Calculated properties

Compound	System	Functional	Remark	IR intensity per cell with the field normal to the surface [km/mol]
alpha-cristobalite SiO2 (101) surface carrying 4.9 × 10¹⁴ single silanols/cm²	band of the Si-O stretch of OH bonded to Si (mixed with the bend of OH bonded to Si; motion of the slab's own bonds; 5 modes per cell) at the reacting site before the step O-SiMe3* + Sn(NMe2)4 → O-Sn(NMe2)3* + SiMe3(NMe2) (earlier: SiMe3(NMe2) binds at O-H and loses NMe2 as HNMe2), 1.6 nm² surface cell	rev-vdW-DF2	not checked against measurements	350
InGaZnO4 (amorphous, surface OH: 6.9 nm⁻²)	band of the antisymmetric C-H stretch of CH2 bonded to C and O (3 modes per cell) at the reacting site after the step O-H* + Si(OEt)4 → O-Si(OEt)3* + EtOH, 1.2 nm² surface cell	GGA-PBEsol	not checked against measurements; one small patch, and a learned potential made the glass; the product may have lower forms	8.5
Si(110) slab with H atoms on the remaining surface sites	band of the scissor of SiH2 bonded to C and Ge (one mode per cell) at the reacting site after the step SiH3CH3(g) → SiH2CH3* + H* (at two bonded surface atoms (bare Ge and bare Ge)), 1.3 nm² surface cell	rev-vdW-DF2	not checked against measurements; the product may have lower forms	0.3